Computed values

amorphous Si3N4 with 4.3 NH2 and 4.3 NH per 100 Å² of surface, reaction [C2H2N3]* + HfCp(NMe2)3 → NMe2* + [C2H2N3]Hf(C5H5)(NMe2)2 (HfCp(NMe2)3 = (cyclopentadienyl)tris(dimethylamido)hafnium) at a full inhibitor layer of 1,2,4-triazole (bound by triazole + NH2* → C2H2N3* + NH3; 3.4 per nm²), less one molecule per cell,, slab cell with a surface area of 1.16 nm²
functional: r²SCAN+rVV10
remark: not checked against measurements; its edge-sharing tetrahedra may be unusually reactive; one patch of a glass that a learned potential made; the slab has a lower form
reaction energy (from the separated reactants to the adsorbed products): -1.38 eV
reaction energy (from the separated reactants to the separated products): -0.77 eV

a-Al2O3 with an OH site density of 7.2 sites/nm², reaction O-H* + Ru(EtCp)2 → O-Ru(EtCp)* + EtCpH (Ru(EtCp)2 = bis(ethylcyclopentadienyl)ruthenium) at a full inhibitor layer of acetic acid (bound by AcOH + OH* → C2H3O2* + H2O; 5.4 per nm²), less one molecule per cell,, in-plane cell area 1.11 nm², pressure of the gas 10 Pa
functional: transition-state theory on HSE06-D3(BJ)//r²SCAN+rVV10
remark: not checked against measurements; from a constrained structure, not a true saddle; one patch of a glass that a learned potential made; the reference layer relaxed to a lower form; the slab has a lower form; with estimated vibrations
log10 of the net rate per site in s⁻¹, ignoring competing reactions (150 °C): -26.0
log10 of the net rate per site in s⁻¹, ignoring competing reactions (250 °C): -21.5
log10 of the net rate per site in s⁻¹, ignoring competing reactions (350 °C): -18.5

bixbyite In2O3 (Ia-3), vacancy of In, charge +2, spin 3/2, on the In site with 6 O at a mean 2.19 Å, about C2 symmetry, nucleus: In with 6 O at 2.12 to 2.47 Å, 4.16 Å from the atom with the most spin, mean of 2 alike
functional: DD-PBE0 on HSE06 geometries
remark: a lower, rearranged state exists; the state is in doubt; the ground state is unsure
quadrupole coupling eQVzz/h of ¹¹⁵In: 210 MHz
net spin on the atom (in its Voronoi cell): -0.001 electrons

Zn_2 on clean monoclinic HfO2(-111), lowest-energy structure lying parallel to the surface
functional: r²SCAN+rVV10
shortest Zn-Zn distance within the cluster: 2.48 Å
shortest distance to a surface O atom: 2.04 Å
net Bader charge on the cluster: 0.19 e
net Hirshfeld spin moment on the cluster: 0.0 μB
adhesion energy against the free cluster frozen in this shape (positive if bound): 1.26 eV

non-crystalline In-Ga oxide of metal composition In:Ga = 3:1, O atom (bonded to 2 In and 1 Ga; to 4 In without the defect; 2.30 Å from the defect) at an O vacancy holding one H (charge -1; as H on metal; the missing O was bonded to 4 In; nearest metals Ga at 1.6 Å, In at 2.2 Å, In at 2.3 Å, In at 2.6 Å and In at 3.7 Å)
functional: DFT-r2SCAN
remark: such values missed their lab check; a learned potential made the glass; it may ionize in a larger cell; metals trap two of the electrons, and in HSE06 such forms are almost never as stable as charge +1
quadrupole coupling C_Q of ¹⁷O: 3.06 MHz
field-gradient asymmetry η: 0.29

gaseous W(OH), name: hydroxotungsten
functional: r²SCAN-D4//ωB97X-D3(BJ)
remark: not checked against measurements
anion vertical detachment energy: 0.85 eV

B2 OsSi
functional: r²SCAN + Boltzmann transport
remark: this method missed its lab check
phonon-limited resistivity at 295 K: 4.51 μΩ cm
phonon-limited resistivity at 373 K: 5.79 μΩ cm
phonon-limited resistivity at 673 K: 10.4 μΩ cm

NaCl-type AlN with Hf on 18.8% of cation sites, compensated by 6.25% cation-site vacancies, fully relaxed, single Al36Hf9N48 SQS
functional: DFT-r2SCAN
remark: not checked against measurements
lattice constant a: 4.180 Å